First-principles data

Q: What does DFT (PBEsol) give for wurtzite AlN with Zn on 8.33% of the cation sites and Hf on 8.33% of the cation sites ((0001) film at -1% biaxial strain, one quasi-random Al40Zn4Hf4N48 cell, single domain) (remark: not checked against measurements)?
A: The elastic modulus C11 is 352 GPa, the elastic modulus C12 is 151 GPa, the elastic modulus C13 is 118 GPa, the elastic modulus C33 is 323 GPa and the elastic modulus C44 is 93 GPa.

Task: estimate the r²SCAN+rVV10 result for tetragonal (P42/nmc) HfO2 with Ce on 12.5% of the cation sites, with the dopants filling adjacent cation planes in turn, normal to the polar phase's c axis (stress-free, Hf28Ce4O64 cell) (remark: this method missed its lab check; the tetragonal cell is distorted, and is tetragonal only on average).
Answer: energy above the polar orthorhombic phase (Pca2_1) 36.1 meV per formula unit

Q: What does r2SCAN meta-GGA give for a C3≡Si• dangling bond near the SiO2/4H-SiC polar-face interfaces, model 3 (0.6 Å into the 4H-SiC from interface 1, the Si face, (0001), of 4H-SiC against SiO2, total charge 0, reaction: Si• + H2 → Si-H + H) (remark: one path at one site in one model; the released atom ends up bonded, not free; the reactants have a lower arrangement; the same calculation in HSE06 missed its lab check)?
A: The ΔE_IS vs. DB⁰ + H2(g) is 0.21 eV.

Task: estimate the ωB97M-V//ωB97X-D3(BJ) result for the gas-phase dissociation Al(iPr)Cl⁺ → Al(iPr)⁺ + Cl (remark: not checked against measurements).
Answer: reaction energy for dissociation at 0 K 4.08 eV

Q: What does transition-state theory on r²SCAN-D4//PBE0-D3(BJ) give for the gas-phase reaction SiHMe(OEt)2 + H2O → SiH(OH)(OEt)2 + CH4 (remark: not checked against measurements; the barrier from the reactants' complex may be much higher)?
A: The decadic logarithm of the rate per molecule (s⁻¹) at T = 200 °C with 100 Pa of the co-reactant is -15.2, the decadic logarithm of the rate per molecule (s⁻¹) at T = 300 °C with 100 Pa of the co-reactant is -12.3 and the decadic logarithm of the rate per molecule (s⁻¹) at T = 400 °C with 100 Pa of the co-reactant is -10.3.

Task: estimate the r²SCAN-D4//rev-vdW-DF2 result for solid Ga2(C4H10N2O2)(iPr)4 (C4H10N2O2 has SMILES CN([O-])CCN(C)[O-]) (P-1 molecular crystal with 2 formula units in the primitive unit cell) (remark: the same calculation in rev-vdW-DF2 missed its lab check on differences between like compounds).
Answer: E_sub (no ZPE or thermal corrections) 124.7 kJ mol⁻¹, Δ_subH at 298 K (approximated by static Δ_subE − 2RT) 119.8 kJ mol⁻¹ and change in D4 dispersion energy on sublimation (static, gas minus crystal) 79.1 kJ mol⁻¹

Q: What does DD-r²SCAN give for the complex formed by an O vacancy and a Sn substitutional on Si (V_O–Sn_Si) in alpha-quartz silica [P3_221, no. 154] (net spin moment: 0 μB for charge 0, 1 μB for charge -1) (remark: from an extrapolated curve; such barriers missed their lab check, and real ones can be far lower)?
A: The classical electron-capture energy barrier from the crossing of the configuration-coordinate curves, initial charge 0 is 0.02 eV.

Task: estimate the ωB97M-V//r²SCAN+rVV10 result for AlMe2Cl adsorbed on GaN(10-10), with one NH2 on each top Ga and one H on each top N (molecular adsorbate, areal density 1.01 nm⁻²) (remark: not checked against measurements).
Answer: ΔE_ads relative to ½ [Al(CH3)2Cl]2(g) -1.30 eV

Task: estimate the ωB97M-V//r²SCAN+rVV10 result for the reaction N2(g) → N2* (addition to dangling bonds; one N atom bonds to each site) at two neighbouring atoms of a step's edge (bare Si and bare Si) on 4H-polytype SiC, (000-1) surface with bilayer steps, remaining dangling bonds terminated by H (lateral cell area of 2.62 nm²) (remark: r2SCAN+rVV10 missed its lab check on barriers; a spin crossing wasn't calculated; its electronic state is in doubt).
Answer: energy barrier measured from the adsorbed state 0.36 eV, reverse reaction barrier 0.91 eV and maximum uphill energy along the reaction pathway, from any state to any later one 0.36 eV

Task: estimate the ωB97X-D3(BJ) result for gaseous IrOCl2 (name: dichlorooxoiridium).
Answer: vibrational zero-point energy 0.148 eV

Q: What does B2GP-PLYP-D3(BJ)//ωB97X-D3(BJ) give for the appearance of I⁺ from gaseous FeI2(CO)3 under electron impact (co-products: FeI(CO)3 + 2 e⁻) (remark: not checked against measurements; includes a large, rough spin-orbit shift; a ground state's spin is unsure)?
A: The E_th (thermochemical, 0 K) is 11.14 eV.

Task: estimate the ωB97M-V/SMD//B3LYP-D4 result for the aqueous cleavage of the Si-O bond of Si(CH2Cl)(OH)2-OSiH3 (a cluster model of a low-k film or a silane's monolayer) by acid hydrolysis with H3O⁺ (3 further explicit waters, etchant at 1 mol/L, associative path) (remark: this method missed its lab check; the change with temperature is unreliable; probably too high, as the hydronium must stay beside the bond).
Answer: Gibbs free energy of activation ΔG‡ at 80 °C for the greatest climb from the reactants or any previously reached minimum 105.5 kJ mol⁻¹, log10 of the Eyring rate constant per bond (s⁻¹) at 80 °C and 1 M etchant -2.7, Gibbs free energy of activation ΔG‡ at 160 °C for the greatest climb from the reactants or any previously reached minimum 122.6 kJ mol⁻¹ and log10 of the Eyring rate constant per bond (s⁻¹) at 160 °C and 1 M etchant -1.8

Task: estimate the DFT (PBEsol) result for the (553) surface of NiSi2 (nickel disilicide) (fluorite structure, unreconstructed, stoichiometric, vicinal to (111), terraces terminated by a complete Si-Ni-Si trilayer, most stable edge termination in PBEsol at mid-range chemical potentials, lowest-coordinated atom 6-fold Ni) (remark: not checked against measurements).
Answer: specific surface energy 1.31 J/m²

Task: estimate the r²SCAN+rVV10//rev-vdW-DF2 result for an adlayer of CH3C on Si-terminated Mo5Si3(110) (1.01 nm² cell) (remark: not checked against measurements; at best metastable in rev-vdW-DF2).
Answer: mean energy of formation per adsorbate from CH4(g) and H2(g) at 9.0 per nm² 2.06 eV

Task: estimate the PBEsol on rescaled r²SCAN geometries result for a free-standing [111] nanowire (d = 0.48 nm) of cubic Cu (copper) [Fm-3m, no. 225] (10 atoms in one repeat length) (remark: partly reconstructed from the ideal cut).
Answer: density of states at the Fermi level 0.255 states/(eV atom)

Q: What does r²SCAN + transition-state theory give for molecular H2 trapped interstitially in an amorphous In/Ga/Zn oxide, In:Ga:Zn = 3:1:2 (averaged over sites bordering voids) (remark: a learned potential made the glass; not checked against measurements)?
A: The common logarithm of the H2 → M–H + hydroxyl hop rate per second over the lowest barrier, q = 0, 100 °C is 5.2, the common logarithm of the H2 → M–H + hydroxyl hop rate per second over the lowest barrier, q = 0, 250 °C is 7.1 and the common logarithm of the H2 → M–H + hydroxyl hop rate per second over the lowest barrier, q = 0, 400 °C is 8.1.

Task: estimate the HSE06 hybrid DFT result for migration of the Be interstitial in diamond (carbon) (path: the lowest for long-range travel, charge +2).
Answer: migration barrier 1.46 eV

Q: What does r²SCAN + Boltzmann transport with a constant mean free path give for B2 ScRh (cell and coordinates from the r²SCAN meta-GGA) (remark: this method missed its lab check; the bands' parts of the mean Hall coefficient nearly cancel, so unequal scattering could change even its sign)?
A: The low-field ordinary Hall constant at 295 K (positive if hole-like) is 1.54 ×10⁻¹⁰ m³/C.

Q: What does r²SCAN+rVV10 on rescaled rev-vdW-DF2 geometries give for Al in place of one Ru atom in the top plane of the Al/Ru-terminated RuAl(110) surface (remark: the same calculation in rev-vdW-DF2 missed its lab check on pure metals; the slab may have a lower magnetic state)?
A: The substitutional energy of Al at the Ru site (μ_Al and μ_Ru from the pure solids) is -1.06 eV and the seg. energy (ref. like site at depth 4.2 Å, negative favors this site) is -1.25 eV.

Q: What does transition-state theory on HSE06-D3(BJ)//r²SCAN+rVV10 give for the reaction [C2F3O2]* + MoCl5 → Cl* + [C2F3O2]MoCl4 at a full inhibitor layer of CF3COOH (bound by CF3COOH + NH2* → C2O2F3* + NH3; 3.4 per nm²) on amorphous Si3N4, surface groups: 4.3 NH2/nm² + 4.3 NH/nm² (surface cell area 1.16 nm², p = 10 Pa) (remark: not checked against measurements; its edge-sharing tetrahedra may be unusually reactive; one patch of a glass that a learned potential made; the slab has a lower form; with estimated vibrations)?
A: The log10 of the surface reaction rate constant relative to the adsorbed state, k in s⁻¹, T = 400 °C is -5.7.

Q: What does r2SCAN meta-GGA give for an In atom (with a share of the trapped electrons; neighbours O at 2.14, 2.20, 2.25, 2.26 and 2.27 Å; nearest metal Ga at 2.81 Å; 2.0 Å from the defect) at an O vacancy holding one H (charge -1; as H on metal; the missing O was bonded to 1 In, 2 Ga and 1 Zn; nearest metals Ga at 1.8 Å, In at 2.0 Å, In at 2.2 Å, Zn at 2.5 Å and In at 3.2 Å) in amorphous phase of In-Ga-Zn-O with 1:2:1 cation stoichiometry (remark: such values missed their lab check, which had only other elements; a learned potential made the glass; the structure isn't a minimum in HSE06; metals trap two of the electrons, and in HSE06 such forms are almost never as stable as charge +1; the sign means little, as η is near 1)?
A: The ¹¹⁵In C_Q is -108 MHz and the EFG asymmetry parameter η is 0.86.

Task: estimate the rev-vdW-DF2 result for Cl adlayer on the mixed Al/Co-terminated CoAl(110) surface (lateral cell area: 0.91 nm²) (remark: not checked against measurements).
Answer: average formation energy per adsorbed species at 9.9 per square nanometre, relative to Cl2 in the gas phase -1.92 eV

Q: What does r2SCAN meta-GGA give for an O atom (bonded to 1 In, 1 Ga and 2 Zn; 3.36 Å from the defect) at interstitial H (charge +1; as a hydroxyl; nearest metals Ga at 2.3 Å, Ga at 2.7 Å, In at 2.8 Å, Zn at 2.9 Å and In at 3.0 Å) in amorphous InGaZnO4 (cooled at 3 K/ps) (remark: not checked against measurements; a learned potential made the glass; includes a lasting rearrangement of the glass; without the cell's charged background, about 0.2 eV higher per unit of positive charge; with the core hole its sign may differ)?
A: The O 1s binding energy shift without final-state effects, relative to the O average in the defect-free film is 0.40 eV and the change in the atom's initial-state O 1s binding energy on introducing the defect is -0.05 eV.

Q: What does transition-state theory on HSE06-D3(BJ)//r²SCAN+rVV10 (no better than guessing on published processes) give for the initial uptake of HfCl4 with no inhibitor on wurtzite CoO(0001) with 5.7 bridging OH per nm² (a model of cobalt's native oxide) versus amorphous SiO2 with 4.1 OH per nm² (precursor gas at 10 Pa) (remark: r2SCAN+rVV10 missed its lab check on sticking probabilities; first steps on ideal surfaces, not a film's selectivity; one patch of a glass that a learned potential made; the slab has a lower form; this approach missed its lab check on selectivity; uptake on oxidised Co may be too high)?
A: The log₁₀ of the uptake selectivity ratio, oxidized Co over SiO2, at 150 °C is 0.0, the log₁₀ of the uptake selectivity ratio, oxidized Co over SiO2, at 250 °C is 0.0 and the log₁₀ of the uptake selectivity ratio, oxidized Co over SiO2, at 350 °C is 0.0.

Q: What does optB88-vdW//rev-vdW-DF2 give for SiH4 adsorbed on Si-terminated tetragonal MoSi2(112) precovered with 19.4 Mo per nm² (1.24 nm² cell) (remark: the same calculation in rev-vdW-DF2 missed its lab check on clean surfaces; the surface itself rearranges; it may split as it lands)?
A: The ΔE_ads (negative for stable adsorption) is -2.35 eV.

Task: estimate the harmonic transition-state theory on r²SCAN+rVV10//rev-vdW-DF2 result for the reaction Mo(CH3)Cl4* + H* → MoCl4* + CH4* on the Mo(321) surface (remark: the same calculation in rev-vdW-DF2 missed its lab check on barriers; the barrier may be far too high, as the path may not begin at the reactant's lowest pose).
Answer: base-10 logarithm of the per-site forward rate constant in s⁻¹ at 200 °C and unit coverages -1.9, base-10 logarithm of the per-site forward rate constant in s⁻¹ at 300 °C and unit coverages 0.6, base-10 logarithm of the per-site forward rate constant in s⁻¹ at 400 °C and unit coverages 2.4 and log₁₀(k_−1/s⁻¹), reverse step, per site with θ = 1 for each reacting adsorbate, T = 300 °C -3.5

Task: estimate the r2SCAN meta-GGA result for Ru at the Σ5 (001) twist grain boundary in fcc Rh (solute at the most compressed Rh site of the GB, 1 atom per 0.72 nm²) (remark: this method missed its lab check).
Answer: energy change on moving the solute from a substitutional site in bulk Rh to the segregation site 0.00 eV

Q: What does vdW-DF2 give for Pd(111) with adsorbed TiCl4 and no other surface species or termination layer (molecular adsorbate, areal density 0.95 nm⁻²) (remark: the same calculation in r2SCAN+rVV10 missed its lab check)?
A: The binding energy to the surface (negative if bound) is -0.81 eV.

Task: estimate the ωB97M-V/C-PCM//B3LYP-D4 result for OH⁻-induced splitting of Si(OSiH3)(OH)F-OSiH3 (SiO2 model cluster) at its Si–O bond under aqueous conditions (3 extra explicit H2O, [etchant] = 1 M, associative pathway) (remark: this method missed its lab check).
Answer: ΔG_RC relative to isolated reactants (T = 25 °C) -27.9 kJ mol⁻¹, Gibbs energy of activation Δ‡G for TS1 measured from the isolated reactants (formation of the Si-O bond, 25 °C) 26.0 kJ mol⁻¹, ΔG_IM relative to the sum of the isolated reactants (adduct intermediate, T = 25 °C) -33.3 kJ mol⁻¹, Gibbs free energy of TS2 (Si–O bond cleavage) relative to the separated reactants at 25 °C 3.6 kJ mol⁻¹ and ΔG(separated reactants → product complex) at 25 °C -23.3 kJ mol⁻¹

Q: What does rev-vdW-DF2 give for BH2Br(a) → BHBr(a) + H(a) on the W(110) facet (remark: not checked against measurements)?
A: The ΔE of reaction with adsorbates at infinite separation is -0.04 eV.

Q: What does dielectric-dependent range-separated hybrid r²SCAN give for O substituting for Te in free-standing monolayer 2H-WTe2 (remark: the defect holds the carrier little better than the perfect sheet does; a charge is only barely stable; such values missed their lab check)?
A: The ε(0/−) − E_v is 1.85 eV, the E_c − ε(0/−) is 0.05 eV and the (0/-1) transition level referenced to vacuum is -3.35 eV.

Q: What does r²SCAN+rVV10 with HSE06 band edges give for interstitial C in 2H-WSe2 [P63/mmc] (with the pure elements as reservoirs) (remark: a lower state may be missing; not checked against measurements)?
A: The formation energy with the Fermi level at midgap is 3.51 eV and the preferred defect charge q with the electron chemical potential at mid-gap is -1 e.